Compound	Case	Functional	Remark	Result
amorphous SiO2 surface with OH at an areal density of 4.1 nm⁻²	surface O atom (bonded to Si, and to Hf of the adsorbate; 0.4 Å below the adsorbate-free surface's top heavy atom) beside the adsorbed product of the step O-H* + O-Hf(NEtMe)3* → (O)2Hf(NEtMe)2* + HNEtMe (earlier: Hf(NEtMe)4 binds at O-H and loses NEtMe as HNEtMe), adsorbate coverage of 0.69 per nm²	HSE06 ΔSCF on r²SCAN+rVV10 geometries	its lab check passed, but had no case like this; one small patch, and a learned potential made the glass; the surface is metastable, as it has a lower form; the product may have lower forms	core-level O 1s binding energy (from the vacuum level of the adsorbate-free surface, calibrated to one measured line) 536.81 eV; core-level O 1s binding-energy shift (relative to the substrate's own line) -1.36 eV
slab model of the orthorhombic Pca21 Hf0.5Zr0.5O2 (111) surface (free-standing, 3 cation layers)	Ps along c, interleaved Hf and Zr atomic layers, H⁺(ads) on the negative surface and OH⁻(ads) on the positive, 1 each per 45 Å² cell	r²SCAN+rVV10	not checked against measurements	mean bond length of OH bound to 2 cations (at the polarization's positive face) 2.26 Å; mean Bader charge of OH bound to 2 cations (at the polarization's positive face) -0.69 e